Crystal  Case  Method  Remark  Result
amorphous In-Zn-O with In:Zn = 1:2  In atom (neighbours O at 2.14, 2.16, 2.17, 2.18, 2.24 and 2.31 Å; nearest metal Zn at 3.04 Å; 4.23 Å from the defect) at interstitial H (charge 0; as H on metal; nearest metals Zn at 1.7 Å, In at 2.1 Å, In at 2.5 Å, Zn at 2.9 Å and Zn at 3.0 Å)  r2SCAN  a learned potential made the glass; the structure isn't a minimum in HSE06; this form is never the stable one in HSE06  s-channel spin population in the atom's projector augmented-wave sphere -0.002 electrons; p-orbital spin population in the atom's PAW sphere 0.000 electrons; atomic d spin population ρ_d within the PAW radius 0.001 electrons
a-InGaZnO4  O atom (neighbours Zn at 1.89 Å (which has 3 O), In at 2.04 Å (6 O), In at 2.13 Å (5 O); 3.41 Å from the defect) at an O vacancy holding one H (charge 0; as H on metal; the missing O was bonded to 1 In, 1 Ga and 1 Zn; nearest metals In at 1.9 Å, Zn at 2.0 Å, Ga at 2.3 Å, In at 2.8 Å and In at 3.5 Å)  r2SCAN  a learned potential made the glass; it may ionize in a larger cell; this form is never the stable one in HSE06  s-channel spin population in the atom's projector augmented-wave sphere 0.007 electrons; p-orbital spin population in the atom's PAW sphere 0.038 electrons